Calculated properties

| Formula | System | Method | Remark | Decadic logarithm of the rate coefficient in s⁻¹ for reaction out of the adsorbed state at 250 °C |
|---|---|---|---|---|
| dried amorphous SiO2, with strained, exposed Si and 1.4 free OH per nm² | reaction O-H* + SnCl4 → O-SnCl3* + HCl, 1.45 nm² cell, gas at 10 Pa | transition-state theory on HSE06-D3(BJ)//r²SCAN+rVV10 | r2SCAN+rVV10 missed its lab check on sticking probabilities; one patch of a glass that a learned potential made; the slab has a lower form; with estimated vibrations | 2.9 |
| β-Si3N4(0001) with 6.0 OH/nm² and 6.0 NH/nm² | reaction N-H* + Hf(NMe2)4 → N-Hf(NMe2)3* + HNMe2 (Hf(NMe2)4 = tetrakis(dimethylamido)hafnium) at a full inhibitor layer of (dimethylamino)trimethylsilane (bound by SiMe3(NMe2) + H* → SiC3H9* + C2H7N; 2.0 per nm²), less one molecule per cell,, surface cell area 1.50 nm², p = 10 Pa | transition-state theory on rev-vdW-DF2//r²SCAN+rVV10 | not checked against measurements; an unconfirmed saddle; other bonds change too; the slab has a lower form; with estimated vibrations | 0.1 |